DFT results

DFT-r2SCAN predicts that tetragonal Ca₂SiTe₄ (#121) has an average electron effective mass of 0.64 m₀.
DFT-PBEsol gives rhombohedral Cu₃VSSe₃ (#160) an average electron effective mass of 1.50 m₀.
DFT-PBEsol gives Ba2SiS4 (P21/m) an average electron effective mass of 0.90 m₀.
optPBE-vdW predicts that tetragonal KH₄WNS₄ (#82) has an average electron effective mass of 1.03 m₀.
DFT-PBEsol predicts that hexagonal CsSrCO₃F (#187) has an average electron effective mass of 0.51 m₀.
DFT (LDA) predicts that orthorhombic Rb₂SnBrI₃ (#71) has an average electron effective mass of 0.10 m₀.
r2SCAN+D3(BJ) gives In4Bi3SbS4 (P1) an average electron effective mass of 0.16 m₀.
DFT-r2SCAN predicts that tetragonal PoAlGaTe₄ (#82) (remark: doubtful) has an average electron effective mass of 0.46 m₀.
LMBJ gives Mg2HgZnS4 (P3m1) an average electron effective mass of 0.32 m₀.
r2SCAN+D3(BJ)-ATM predicts that trigonal CsAg₂ScP₂O₈ (#164) has an average electron effective mass of 0.47 m₀.
r2SCAN+SOC gives rhombohedral ZnIn₄P₄S (#160) an average electron effective mass of 0.10 m₀.
DFT-PBEsol gives CaMg3Ta2N6 (P1) an average electron effective mass of 1.21 m₀.
MN12-L gives hexagonal NaBeSb (#187) (remark: doubtful: the gap is so narrow that the bands may be inverted) an average electron effective mass of 0.62 m₀.
WC predicts that Ba3Zr2PbO9 (P-3m1) has an average electron effective mass of 0.65 m₀.
mBEEF predicts that tetragonal KCsLi₂S₂ (#99) has an average electron effective mass of 0.47 m₀.
mBJ predicts that cubic NaTl₂AlF₆ (#225) has an average electron effective mass of 0.57 m₀.